## Ca2Pt2Zn (Immm)
r2SCAN+rVV10 results
computed band gap Eg: 0.0 eV

## Mg2B (P-3m1)
r2SCAN results
heat of formation: -0.1 eV/atom